InGaZnO4 (P2/m), N on O's site, with its cations ordered, on the O site with 2 Ga + 2 Zn neighbours at a mean 2.03 Å, net spin 1 μB at charge 0 and 0 μB at charge -1 by DD-r2SCAN → mass-weighted displacement ΔQ between the charge states (0/-1) 3.62 amu^½ Å, largest displacement of an atom between the charge states (0/-1) 0.23 Å
(010)-oriented monoclinic HfO₂ between two (001)-oriented TiN electrodes with O added at an areal density of 3.7 nm⁻², O atom (bonded to 2 Ti at 1.80 to 2.65 Å and 1 Hf at 1.96 Å; bonded to the added Ti; 1.8 Å into the monoclinic HfO2(010) from the electrode's outer plane) at Ti on Hf's site (3.2 Å into the monoclinic HfO2(010) from the electrode's outer plane) in a stack by r2SCAN ΔSCF (remark: atoms' shifts narrowly missed their lab check; one small model of the interface; the shift's zero is unsure by a few tenths of an eV) → core-level O 1s binding-energy shift (relative to the mean line 3 to 5.5 Å from the metal in the monoclinic HfO2(010) without the defect) -1.05 eV
amorphous SiO2 with 4.1 OH per nm², Si atom (in H8NSi3; bonded to 2 H and N, and to O of the surface) of the adsorbed product of the step O-H* + SiH3(NSi2H6) → O-SiH2(NSi2H6)* + H2, coverage 0.69 per nm² by r2SCAN+rVV10 (remark: one small patch, and a learned potential made the glass; the surface is metastable, as it has a lower form; the product may have lower forms) → bond length Si-H 1.48 Å, bond length Si-N 1.72 Å, bond length Si-O (to the surface) 1.64 Å, height above the adsorbate-free surface's top heavy atom 0.6 Å
Ru (0001), bare, reaction Ru(EtCp)(dmpd) → C14H19Ru* + H* (by C-H scission; Ru(EtCp)(dmpd) = (2,4-dimethylpentadienyl)(ethylcyclopentadienyl)ruthenium) at a full inhibitor layer of acetylacetone (enol) (bound by Hacac → C5H7O2* + ½ H2; 2.5 per nm²), less one molecule per cell,, lateral cell area 1.57 nm², under 10 Pa of gas by transition-state theory on r2SCAN+rVV10 (remark: not checked against measurements; assumes that the H is carried off; with estimated vibrations) → log10 of the net rate per site in s⁻¹, ignoring competing reactions (150 °C) 4.2, log10 of the net rate per site in s⁻¹, ignoring competing reactions (250 °C) 4.1, log10 of the net rate per site in s⁻¹, ignoring competing reactions (350 °C) 3.8
amorphous HfO₂ surface bearing 6.7 OH groups per nm², reaction O-H* + HfCp2Me2 → O-Hf(C5H5)Me2* + CpH (HfCp2Me2 = bis(cyclopentadienyl)dimethylhafnium) at a full inhibitor layer of trimethoxy(propyl)silane (bound by Si(nPr)(OMe)3 + H* → SiC5H13O2* + CH4O; 2.5 per nm²), lateral cell area 1.19 nm², under 10 Pa of gas by transition-state theory on r2SCAN+rVV10 (remark: not checked against measurements; from a constrained structure, not a true saddle; one patch of a glass that a learned potential made; other bonds change too; with estimated vibrations) → log10 of the prefactor of the reaction from the adsorbed state in s⁻¹ (250 °C) 11.3, log10 of the rate constant of the reaction from the adsorbed state in s⁻¹ (250 °C) -25.4
monoclinic O₂Zr (No. 14), C replacing O (C_O), charge +3, spin 1/2, on the O site with 3 Zr at a mean 2.09 Å, about C1 symmetry, nucleus: Zr with 6 O at 2.03 to 2.32 Å and 1 C at 2.48 Å, 2.48 Å from the atom with the most spin by PBEsol on HSE06 geometries (remark: the isotropic part is numerically unsure by about 3 MHz; the isotropic part lacks core polarization) → isotropic ⁹¹Zr hyperfine coupling a -38.0 MHz
carbon as an interstitial impurity at the asymmetric 35.4° Σ27 boundary (1 4̄ 1)∥(1̄1 4̄ 5) of bcc molybdenum, number 3 of 67 candidate sites, most stable first, ranked by a machine-learned force field, solute areal density 0.79 nm⁻² by LAK + Landauer transport (remark: the same calculation in r2SCAN missed its lab check on pure metals' clean boundaries) → specific resistance added to the clean boundary's 0.016 fΩ m², specific resistance 1.01 fΩ m², mean electron reflection probability (incident from the (1 -4 1) grain) 54.7 %, mean electron reflection probability (incident from the (-11 -4 5) grain) 53.9 %, Landauer conductance per area 0.5367 ×10¹⁵ S/m²
ring-C5 adsorbed on Ir(211), ring-C5: a ring of bare carbon atoms by rev-vdW-DF2 → net Bader charge on the adsorbate -0.97 e, work function change on adsorption (one adsorbate per 1.09 nm²) 0.10 eV, highest harmonic wavenumber of the adsorbate 1020 cm-1
Si(111) with top-site Cl termination (one Cl per top Si atom) and 5.2 F per nm² substituted for Cl, removal of one surface atom as SiF4(g), lateral cell area of 1.15 nm² by HSE06//r2SCAN+rVV10 (remark: not checked against measurements; an upper bound) → removal energy (at the easiest site found, with any ligands taken from the surface) 4.91 eV